Computed values

crystal  space group  functional  remark  result
NaCo(CO₃)₂  No. 148  DFT-HSE06  -  theoretical E$_g$ 4.17 eV
lanthanum scandium iridium silicide La$_2$ScIr$_4$Si$_3$  P$\bar{4}$m2  DFT-r2SCAN  -  density of states at the Fermi energy 0.47 per eV per atom
Ba2HoOsO6  Fm-3m  DFT-HSE06  4f levels left out  theoretical direct band gap 2.15 eV
Nb2Ni3Si  R-3m  DFT-r2SCAN  -  site-averaged Nb spin moment (incl. induced contributions) 0.68 Bohr magnetons; site-averaged Ni spin moment (incl. induced contributions) 0.48 Bohr magnetons